First-principles data

## δ-NiIn (space group Pm-3m)
r2SCAN meta-GGA results
shear modulus: 46 GPa
Young's modulus: 125 GPa

## HgGaF5 (space group C2/c), carriers: electrons
HSE06 with spin-orbit coupling where it matters, at 300 K results
density-of-states mass of the electrons in HSE06: 0.48 mₑ

## TeSe5 (space group P1), (11-1) surface
r2SCAN+rVV10 results
surface energy: 0.23 J/m2

## BiSb (space group R-3m)
r2SCAN+rVV10, from the optical spectrum results
plasma energy of the free electrons: 2.10 eV

## PtSeS (space group P3m1), (01-13) surface
r2SCAN+rVV10 results
remark: may be polar
surface energy: 0.67 J/m2

## Ba2 O8 Pd3 (space group R-3m)
r2SCAN meta-GGA results
magnetic moment: 0.00 μB/atom

## B2 O23 Si8 Zn4(011) surface (space group P1)
r2SCAN meta-GGA results
remark: may be polar
surface energy: 1.12 J/m2

## Bi2 Hf4 Ir5 Rh1 Sb4 Ti2 (space group P2₁/m)
r2SCAN meta-GGA results
density: 12.93 g/cm³
energy above competing phases: 386 meV/atom
cohesive energy: 5.56 eV/atom
states at Fermi level: 0.27 per eV per atom

## Mo2 S6 Ta1 (space group P6₃/mcm)
linear response in PBEsol results
electron-phonon coupling λ: 0.39

## Cu1 K5 O4 (space group Cc)
Slack's formula on r2SCAN+U's elastic constants results
lattice thermal conductivity at 300 K by Slack's formula: 0.4 W/(m K)

## AlWO4 (space group C2/m)
r2SCAN meta-GGA results
mean linear thermal expansion at 300 K in the full quasi-harmonic approximation by r2SCAN: 4.0 10⁻⁶/K
share of the positive part of the expansion at 300 K that modes with a negative Grüneisen parameter cancel, by r2SCAN: 2 %
ratio of the lattice thermal conductivity to the linear expansion at 300 K in r2SCAN: 8.47 MW/m

## BaCuO2 (space group Cmcm)
r2SCAN+U results
density: 5.86 g/cm³

## Se1 V1 (space group P6₃/mmc)
HSE06 hybrid DFT results
calculated least direct gap: 2.97 eV
calculated band gap with spin-orbit coupling: 2.68 eV

## Ga2 Ge1 N4 Zn1 (space group Pc)
r2SCAN meta-GGA results
magnetic moment: 0.00 μB/atom

## Nb2 Si6 V1 (space group C222)
r2SCAN meta-GGA results
density: 5.37 g/cm³
energy above competing phases: 25 meV/atom
cohesive energy: 5.55 eV/atom
states at Fermi level: 0.41 per eV per atom

## B3 Be1 Sc2 (space group P6/mmm)
r2SCAN meta-GGA results
volume: 10.9 Å³/atom